At the HSE06 hybrid DFT level, interstitial H near the interface of Al2O3 on Ge(001) (0.3 Å into the Ge from interface 2, the lower (001) face of Ge against Al2O3, bonded to 1 O at charge +1, bonded to 1 O at charge -1) (remark: one site in one model; one charge is only metastable; its rebonding leaves an atom further out short of a bond; this method missed its lab check) shows a trap energy E_T − E_V for the +1/0 transition, referenced to the Ge valence band of 2.31 eV, an energy from the +1/0 defect level up to the conduction band minimum of germanium of -1.64 eV, a +1/0 trap level above the valence band edge of amorphous Al2O3 of 4.56 eV and an E_C − E_t (+1/0, a-Al2O3) of 0.88 eV.
At the HSE06 hybrid DFT level, a Ge vacancy near the interface of GeO2 on Ge(001) (0.9 Å into the Ge from interface 1, at a site bonded to 2 Ge + 2 O) (remark: one site in one model; a metastable level; includes a wider rearrangement of the stack; the carrier is trapped on other atoms nearby; not converged with the cell's size; this method missed its lab check) shows a trap energy E_T − E_V for the -1/-2 transition, referenced to the Ge valence band of 0.34 eV, an energy from the -1/-2 defect level up to the conduction band minimum of germanium of 0.32 eV, a -1/-2 trap level above the valence band edge of amorphous GeO2 of 3.89 eV and an E_C − E_t (-1/-2, a-GeO2) of 1.29 eV.
According to TASK, a near-interface Ge vacancy in HfO2/Ge(001) (HfO2/Ge(001) interface 1 at the upper face of the Ge, 3.2 Å deep in Ge, site with Ge coordination number 4) (remark: one site in one model; a metastable level in HSE06; includes a wider rearrangement of the stack; not converged with the cell's size; the same calculation in HSE06 missed its lab check) has a trap energy E_T − E_V for the 0/-1 transition, referenced to the Ge valence band of 0.57 eV.